First-principles data

CaTa2O6 (C2/m); DFT (PBE); density ρ: 6.49 g/cm^3; E_hull (compound itself excluded from the hull): 25 meV atom⁻¹; cohesive energy per atom: 7.09 eV/atom
orthorhombic nickel tantalum oxide (Ni₄Ta₂O₉) (Pbcn); r2SCAN+U; density ρ: 7.71 g/cm^3; E_hull (compound itself excluded from the hull): 13 meV atom⁻¹
cubic Hf-Au-Al compound HfAuAl (F4̄3m); r2SCAN meta-GGA; density ρ: 11.01 g/cm^3; E_hull (compound itself excluded from the hull): 20 meV atom⁻¹; cohesive energy per atom: 5.08 eV/atom
tetragonal NiTlBrCl₂ (I4/mcm); r2SCAN+U+rVV10; density ρ: 5.87 g/cm^3; E_hull (compound itself excluded from the hull): 56 meV atom⁻¹
orthorhombic barium arsenide (BaAs) (Pnma); DFT (PBE); density ρ: 5.20 g/cm^3; E_hull (compound itself excluded from the hull): 190 meV atom⁻¹; cohesive energy per atom: 3.32 eV/atom; D(EF): 0.81 per eV per atom
cubic Dy-Os-Sn compound Dy₄Os₇Sn₆ (Im3̄m); r2SCAN meta-GGA; density ρ: 13.56 g/cm^3; E_hull (compound itself excluded from the hull): 211 meV atom⁻¹; D(EF): 0.84 per eV per atom
Tl2CdF4 (P-3m1); r2SCAN+rVV10; density ρ: 7.70 g/cm^3; E_hull (compound itself excluded from the hull): 52 meV atom⁻¹; cohesive energy per atom: 3.48 eV/atom
Ta2Ru (P42/mnm); DFT (PBEsol); density ρ: 15.78 g/cm^3; D(EF): 0.70 per eV per atom
wolframite InTaO4 (P2/c); r2SCAN meta-GGA; density ρ: 8.24 g/cm^3; E_hull (compound itself excluded from the hull): -58 meV atom⁻¹; cohesive energy per atom: 6.25 eV/atom
MgCl2 (P-62m); vdW-DF-cx; density ρ: 2.42 g/cm^3; E_hull (compound itself excluded from the hull): 272 meV atom⁻¹; vs experiment: MgCl2 (R-3m): density = 2.316 g/cm³ (293 K)
triclinic HAsOI₂ (P1̄); r2SCAN+D4; density ρ: 4.17 g/cm^3; E_hull (compound itself excluded from the hull): 61 meV atom⁻¹
orthorhombic potassium cobalt telluride (K₂CoTe₂) (Ibam); r2SCAN meta-GGA; density ρ: 3.73 g/cm^3; E_hull (compound itself excluded from the hull): -3 meV atom⁻¹; cohesive energy per atom: 3.01 eV/atom
orthorhombic thallium platinum sulfide (Tl₂Pt₃S₄) (Fmmm); r2SCAN+rVV10; density ρ: 9.30 g/cm^3; E_hull (compound itself excluded from the hull): 86 meV atom⁻¹; cohesive energy per atom: 4.35 eV/atom
rhombohedral lithium aluminum sulfide (LiAlS₂) (R3̄m); r2SCAN meta-GGA; density ρ: 2.56 g/cm^3; E_hull (compound itself excluded from the hull): 71 meV atom⁻¹; cohesive energy per atom: 4.17 eV/atom
orthorhombic Ca₂CO₄ (Fddd); r2SCAN+rVV10; density ρ: 3.26 g/cm^3; E_hull (compound itself excluded from the hull): 187 meV atom⁻¹; cohesive energy per atom: 5.89 eV/atom
trigonal sodium lanthanum nickel oxide (NaLaNi₂O₆) (P3m1); r2SCAN meta-GGA; density ρ: 5.39 g/cm^3; E_hull (compound itself excluded from the hull): 46 meV atom⁻¹; cohesive energy per atom: 4.91 eV/atom
tetragonal Ni-Mn-Ga compound Ni₂MnGa (I4/mmm); DFT (PBE); density ρ: 8.26 g/cm^3; E_hull (compound itself excluded from the hull): 0 meV atom⁻¹; cohesive energy per atom: 4.29 eV/atom; D(EF): 0.44 per eV per atom; vs experiment: Ni2MnGa (L21, Fm-3m): density = 8.09 g/cm³ (powder, X-ray density from cell 5.835 A, X-ray diffraction)
CrAsO3 (Pnma); r2SCAN+U; density ρ: 5.50 g/cm^3; E_hull (compound itself excluded from the hull): 140 meV atom⁻¹
hexagonal SrTiB₂O₆ (P6₃/m); r2SCAN meta-GGA; density ρ: 3.71 g/cm^3; E_hull (compound itself excluded from the hull): 13 meV atom⁻¹; cohesive energy per atom: 6.63 eV/atom
alpha-ScO(OH) (Pnma); r2SCAN+rVV10; density ρ: 3.31 g/cm^3; E_hull (compound itself excluded from the hull): -8 meV atom⁻¹; cohesive energy per atom: 5.91 eV/atom; vs experiment: ScO(OH) (orthorhombic, Cmcm): density = 3020 kg/m³, or 3.02 g/cm³
rhombohedral Li-Tm-Mg-Ir compound Li₅TmMg₂Ir₂ (R3̄m); r2SCAN meta-GGA; density ρ: 5.91 g/cm^3; E_hull (compound itself excluded from the hull): 56 meV atom⁻¹; D(EF): 0.36 per eV per atom
BaSrFe2O6 (P63mc); r2SCAN meta-GGA; density ρ: 5.73 g/cm^3; E_hull (compound itself excluded from the hull): 46 meV atom⁻¹; cohesive energy per atom: 5.25 eV/atom
hexagonal Sr-Ga-Sn compound SrGaSn (P6₃/mmc); r2SCAN meta-GGA; density ρ: 5.38 g/cm^3; E_hull (compound itself excluded from the hull): -23 meV atom⁻¹; cohesive energy per atom: 3.27 eV/atom; D(EF): 0.17 per eV per atom
orthorhombic vanadium arsenide (V₂As) (Pmmn); DFT (PBEsol); density ρ: 7.27 g/cm^3; D(EF): 0.77 per eV per atom; vs experiment: V2As (phase not stated): density = 6.39 g/cm³
FeNiSi4 (R-3m), no spin; DFT (PBE); density ρ: 4.80 g/cm^3; cohesive energy per atom: 5.02 eV/atom; D(EF): 0.44 per eV per atom
tetragonal thorium ruthenium silicide (ThRu₂Si₂) (I4/mmm); DFT (PBE); density ρ: 9.36 g/cm^3; E_hull (compound itself excluded from the hull): -141 meV atom⁻¹; cohesive energy per atom: 6.72 eV/atom; D(EF): 0.51 per eV per atom
tetragonal Sc-Ag compound ScAg₂ (I4/mmm); r2SCAN meta-GGA; density ρ: 7.78 g/cm^3; E_hull (compound itself excluded from the hull): -70 meV atom⁻¹; cohesive energy per atom: 3.55 eV/atom; D(EF): 0.37 per eV per atom
LiBeN (P21/c); r2SCAN+rVV10; density ρ: 1.99 g/cm^3; E_hull (compound itself excluded from the hull): -79 meV atom⁻¹; cohesive energy per atom: 4.46 eV/atom
tetragonal Th₂YSiN₅ (P4̄c2); r2SCAN meta-GGA; density ρ: 8.87 g/cm^3; E_hull (compound itself excluded from the hull): -25 meV atom⁻¹; cohesive energy per atom: 6.72 eV/atom
orthorhombic thallium vanadium chloride (TlVCl₃) (Pnma); r2SCAN+U+rVV10; density ρ: 4.91 g/cm^3; E_hull (compound itself excluded from the hull): -19 meV atom⁻¹
NiSbO4 (P2/c); r2SCAN+U; density ρ: 6.54 g/cm^3; E_hull (compound itself excluded from the hull): 118 meV atom⁻¹
tetragonal Tc-Al compound Tc₂Al₅ (P4/mbm); r2SCAN meta-GGA; density ρ: 5.10 g/cm^3; E_hull (compound itself excluded from the hull): 209 meV atom⁻¹; cohesive energy per atom: 4.66 eV/atom; D(EF): 0.42 per eV per atom